First-principles data

Calculations on a vacancy of O in alpha-quartz SiO2 (P3221) (charge +1, spin 1/2, about C1 symmetry, nucleus: O with 2 Si at 1.61 Å, 3.58 Å from the atom with the most spin) with DD-PBE0 on HSE06 geometries (remark: this charge is never the stable one) yield an isotropic ¹⁷O hyperfine coupling a of -3.08 MHz, an axial ¹⁷O hyperfine coupling b (A∥ = a + 2b) of -0.65 MHz, a quadrupole coupling eQVzz/h of ¹⁷O of -5.50 MHz and a net spin on the atom (in its Voronoi cell) of 0.010 electrons.

With PBEsol on HSE06 geometries, we obtain for B on Si's site in Si2N2O (Cmc21) (charge 0, spin 1/2, about C1 symmetry, nucleus: O with 2 Si at 1.61 to 1.64 Å, 2.73 Å from the atom with the most spin) an isotropic ¹⁷O hyperfine coupling a of 0.34 MHz, an axial ¹⁷O hyperfine coupling b (A∥ = a + 2b) of -3.90 MHz, a quadrupole coupling eQVzz/h of ¹⁷O of -5.04 MHz and a net spin on the atom (in its Voronoi cell) of 0.022 electrons.

Calculations on a F–vacancy defect pair (FO–VZn) in ZnO (charge +1, spin 1, about Cs symmetry, nucleus: O with 3 Zn at 1.90 Å, 3.43 Å from the atom with the most spin) with DFT-HSE06 yield an isotropic ¹⁷O hyperfine coupling a of -5.59 MHz, an axial ¹⁷O hyperfine coupling b (A∥ = a + 2b) of -4.47 MHz, a quadrupole coupling eQVzz/h of ¹⁷O of 2.39 MHz, a field-gradient asymmetry η of 0.03, a net spin on the atom (in its Voronoi cell) of 0.060 electrons and a net s spin on the atom (in its PAW sphere) of 0.002 electrons.

With PBEsol on HSE06 geometries, we obtain for a Sn–vacancy defect pair (SnHf–VO) in baddeleyite-type HfO2 (charge +1, spin 1/2, on the O site with 3 Hf at a mean 2.08 Å, about C1 symmetry, nucleus: O with 2 Hf at 2.04 to 2.12 Å and 1 Sn at 2.07 Å, 2.07 Å from the atom with the most spin) (remark: this charge is never the stable one) an isotropic ¹⁷O hyperfine coupling a of -59.0 MHz, an axial ¹⁷O hyperfine coupling b (A∥ = a + 2b) of -13.1 MHz, a quadrupole coupling eQVzz/h of ¹⁷O of -3.51 MHz and a net spin on the atom (in its Voronoi cell) of 0.092 electrons.

With PBEsol on HSE06 geometries, we obtain for Ge on Al's site next to a vacancy of O in α-Al2O3 (R-3c) (charge 0, spin 1/2, about C1 symmetry, nucleus: O with 4 Al at 1.85 to 1.97 Å, 3.91 Å from the atom with the most spin) an isotropic ¹⁷O hyperfine coupling a of -49.9 MHz, an axial ¹⁷O hyperfine coupling b (A∥ = a + 2b) of -5.06 MHz, a quadrupole coupling eQVzz/h of ¹⁷O of 2.46 MHz and a net spin on the atom (in its Voronoi cell) of 0.039 electrons.

With PBEsol on HSE06 geometries, we obtain for a vacancy–vacancy defect pair (VHf–VO) in HfZrO4 (Pc, No. 7) (polar orthorhombic phase, Hf and Zr in alternate (001) planes, charge -3, spin 1/2, on the O site with 2 Hf and 1 Zr at a mean 2.11 Å, about C1 symmetry, nucleus: O with 2 Hf at 2.11 to 2.24 Å and 2 Zr at 2.13 to 2.28 Å, 2.28 Å from the atom with the most spin) an isotropic ¹⁷O hyperfine coupling a of -15.6 MHz, an axial ¹⁷O hyperfine coupling b (A∥ = a + 2b) of -1.51 MHz, a quadrupole coupling eQVzz/h of ¹⁷O of -1.26 MHz and a net spin on the atom (in its Voronoi cell) of 0.015 electrons.

Calculations on N replacing O (NO) in anatase TiO2 (I4_1/amd, No. 141) (charge 0, spin 1/2, about C2v symmetry, nucleus: O with 3 Ti at 1.92 to 1.99 Å, 3.12 Å from the atom with the most spin, mean of 2 alike) with r2SCAN on HSE06 geometries (remark: this charge is never the stable one; in a test radical the isotropic part was over 25% off the all-electron value) yield an isotropic ¹⁷O hyperfine coupling a of -1.89 MHz and an axial ¹⁷O hyperfine coupling b (A∥ = a + 2b) of -1.75 MHz.

With DD-PBE0 on HSE06 geometries, we obtain for a Li–vacancy defect pair (LiZn–VO) in InGaZnO4 (P2/m, No. 10) (Ga and Zn ordered in rows, charge 0, spin 1/2, on the O site with 3 In and 1 Zn at a mean 2.12 Å, about Cs symmetry, nucleus: O with 1 Ga at 1.98 Å and 3 In at 2.19 to 2.23 Å, 2.19 Å from the atom with the most spin, mean of 2 alike) (remark: this charge is never the stable one) an isotropic ¹⁷O hyperfine coupling a of -79.8 MHz, an axial ¹⁷O hyperfine coupling b (A∥ = a + 2b) of -9.88 MHz, a quadrupole coupling eQVzz/h of ¹⁷O of -1.70 MHz and a net spin on the atom (in its Voronoi cell) of 0.067 electrons.

Calculations on an Al–O defect pair (Al_{Ga}–O_{i}) in β-Ga2O3 (C2/m, No. 12) (charge +1, spin 1/2, on the Ga site with 6 O at a mean 2.00 Å, about C1 symmetry, nucleus: O with 3 Ga at 1.84 to 1.94 Å, 2.61 Å from the atom with the most spin) with DFT-HSE06 yield an isotropic ¹⁷O hyperfine coupling a of -6.02 MHz, an axial ¹⁷O hyperfine coupling b (A∥ = a + 2b) of -3.84 MHz, a quadrupole coupling eQVzz/h of ¹⁷O of 5.69 MHz, a field-gradient asymmetry η of 0.40, a net spin on the atom (in its Voronoi cell) of 0.019 electrons and a net s spin on the atom (in its PAW sphere) of 0.001 electrons.

Calculations on Cu on Zr's site in monoclinic ZrO2 (P21/c) (charge -2, spin 1/2, about C1 symmetry, nucleus: O with 1 Cu at 1.94 Å and 2 Zr at 2.01 to 2.11 Å, 1.94 Å from the atom with the most spin) with PBEsol on HSE06 geometries yield an isotropic ¹⁷O hyperfine coupling a of -41.5 MHz, an axial ¹⁷O hyperfine coupling b (A∥ = a + 2b) of -15.3 MHz, a quadrupole coupling eQVzz/h of ¹⁷O of -2.71 MHz and a net spin on the atom (in its Voronoi cell) of 0.096 electrons.

Calculations on a vacancy–vacancy defect pair (VO–VO) in MgO (charge +1, spin 1/2, about D2h symmetry, nucleus: O with 6 Mg at 2.09 to 2.12 Å, 3.7 Å from the atom with the most spin, mean of 4 alike) with PBEsol on HSE06 geometries yield an isotropic ¹⁷O hyperfine coupling a of 5.54 MHz, an axial ¹⁷O hyperfine coupling b (A∥ = a + 2b) of -1.68 MHz, a quadrupole coupling eQVzz/h of ¹⁷O of 0.16 MHz and a net spin on the atom (in its Voronoi cell) of 0.006 electrons.

With r2SCAN on HSE06 geometries, we obtain for a vacancy of Si in HfSiO4 (I41/amd) (charge -2, spin 1, about C2 symmetry, nucleus: O with 2 Hf at 2.05 to 2.13 Å and 1 O at 2.22 Å, with the most spin, mean of 2 alike) (remark: this charge is never the stable one; in a test radical the isotropic part was over 25% off the all-electron value) an isotropic ¹⁷O hyperfine coupling a of -57.8 MHz and an axial ¹⁷O hyperfine coupling b (A∥ = a + 2b) of -63.1 MHz.